DFT results

* GeO2 in non-crystalline form, reaction Ge-O + NH3 → Ge-NH2 + H-O of one molecule with one Ge-O bond, transition state of the reaction at one 1.75 Å bond chosen for a low-energy saddle point, where the Ge under attack has 4 O neighbours and the leaving O has 2 Ge, its other bond lying at 160° to this one: r2SCAN+rVV10 (remark: a learned potential made the glass; the product is barely a minimum) Bader effective charge of the Ge being attacked 2.42 e, leaving O Bader charge -1.30 e, AIM charge on the nitrogen atom from the reactant molecule -1.35 e, Bader charge on the transferred H atom 0.59 e
* amorphous GeS2, reaction Ge-S + H2 → Ge-H + H-S of one molecule with one Ge-S bond, at one 2.22 Å bond picked as typical, with the attacked Ge bonded to 4 S, and the leaving S to 2 Ge at an angle of 106° to the bond, with the molecule beside it, before it reacts: r2SCAN+rVV10 (remark: a learned potential made the glass) Bader effective charge of the Ge being attacked 1.41 e, leaving S Bader charge -0.70 e, net Bader charge on the reacting molecule's attacking H -0.02 e, Bader charge on the transferred H atom 0.00 e
* amorphous GeSe2, reaction Ge-Se + H2 → Ge-H + H-Se of one molecule with one Ge-Se bond, at one 2.56 Å bond picked for a low transition state, with the attacked Ge bonded to 2 Se, and the leaving Se to 2 Ge at an angle of 111° to the bond, in the product: r2SCAN+rVV10 (remark: a learned potential made the glass; other bonds change too) Bader effective charge of the Ge being attacked 0.68 e, leaving Se Bader charge -0.16 e, net Bader charge on the reacting molecule's attacking H -0.37 e, Bader charge on the transferred H atom -0.02 e
* amorphous GeSe, reaction Ge-Ge + CH3OH → Ge-OCH3 + H-Ge of one molecule with one Ge-Ge bond, at one 2.55 Å bond picked for a low transition state, with the attacked Ge bonded to 1 Se and 3 Ge, and the leaving Ge to 3 Se and 1 Ge at angles of 110°, 110° and 127° to the bond, before the molecule comes: r2SCAN+rVV10 (remark: a learned potential made the glass) Bader effective charge of the Ge being attacked 0.31 e, leaving Ge Bader charge 0.69 e